Simulation summary

Within PBE+D4, BAlN2(11-20) surface (P3m1) (8.6 Å thick) is found to have a surface energy per unit area of 1.28 J/m2.
Sn3SeS5 (R3) was studied in PET-OMat-S (machine-learned potential) (remark: doubtful: it includes the strain energy of another functional's geometry), where its E_f equals -0.36 eV atom⁻¹.
Within revPBE, bcc wolfram is found to have a density of electronic states g(E) within roughly 0.4 eV on either side of the Fermi level of 0.463 states/eV per atom.
A thin film exposing the (11-20) face of ordered In0.5Al0.5N (thickness t ≈ 8 Å (ordered-cell indices), Ga substitution at the outermost In sites) was studied in HSE06, where its ionisation energy equals 6.34 eV.
A neutral vacant C site (Va_{C}) (next to 4 Zr) in ZrSiC2 (P3m1) (32-atom supercell, referenced to the pure elements) was studied in MACE-MPA-0+D3(BJ) (machine-learned potential), where its formation enthalpy equals -0.01 eV.
A neutral vacant B site (Va_{B}) (site 2 of 2) in ScVB4 (scandium vanadium boride) (Pmmm) (24-atom supercell) was studied in PBE, where its density of electronic states g(E) within roughly 0.4 eV on either side of the Fermi level equals 0.333 states/eV per atom.
Within vdW-DF, the (100) facet of CaPd2As2 (calcium palladium arsenide) (I4/mmm) (4.3 Å thick) (remark: doubtful: it includes the strain energy of another functional's geometry) is found to have a surface energy per unit area of 0.69 J/m2.
Within PET-OMAD-S (machine-learned potential), ordered Sn0.25Si0.25Ge0.5 (P3m1) is found to have a V/N of 24.9 Å3/atom.
Within PBEsol, ferroelectric orthorhombic zirconium oxide(100) surface (10.6 Å thick) (remark: doubtful: it includes the strain energy of another functional's geometry) is found to have a surface energy per unit area of 1.46 J/m2. As measured, ZrO2 (amorphous) has a mean surface energy of 0.5 J/m² (surface in air, drop solution calorimetry).
Within PBEsol, a Si dopant on a N site (Si_{N}) in Ga4NPAs2 (I-4) (substitution level 1/4) is found to have an a of 5.366 Å, a c lattice constant of 10.76 Å, an average distance from the dopant site to its 4 nearest neighbors of 2.346 Å and a volume change per atom of 4.108 %.
Within r2SCAN, anti-CdI2-type argentous oxide(11-20) surface (4.6 Å thick) is found to have a surface energy per unit area of 1.06 J/m2.
Within PBEsol, a P dopant on a S site (P_{S}) in a sheet of molybdenum(IV) sulfide (4.17% P-doped) (remark: doubtful) is found to have an ionisation energy of 5.87 eV.